[HSE06] baddeleyite (zirconium(IV) oxide), nitrogen at the oxygen position, at the O site with 4 Zr neighbors (average distance 2.21 Å), spin moment 1 μB in the 0 charge state and 0 μB in the -1 charge state, with the 0 charge state in a metastable structure (remark: one charge is never the lowest (negative U); the host also self-traps holes; such barriers missed their lab check, and real ones can be far lower): Marcus capture barrier (hole capture at charge -1) = 0.02 eV
[HSE06+D3(BJ)] near-interface hydrogen interstitial in a-Al2O3/ML-MoS2, 0.4 Å into the monolayer MoS2 from interface 1, bonded to 1 O at charge +1, bonded to 1 S at charge -1, Fermi level at the VBM of monolayer MoS2, against H2 molecules (remark: one site in one model; not checked against measurements): formation energy (charge -1) = 3.23 eV
[DD-r2SCAN] bixbyite diindium trioxide, fluorine at the oxygen position neighboring an indium vacancy, 6-fold O-coordinated In site, mean distance 2.19 Å, total magnetic moment 1 μB for q = -1 and 0 μB for q = -2 (remark: one charge is never the lowest (negative U); the host also self-traps holes; such values missed their lab check): emission width at 0 K (hole capture at charge -2) = 0.44 eV
[rev-vdW-DF2] surface reaction between NiCl2* and BH2* giving NiCl* and BH2Cl* on nickel (111) (remark: this method puts whole depositions too far uphill): reaction energy (each species adsorbed separately) = 0.49 eV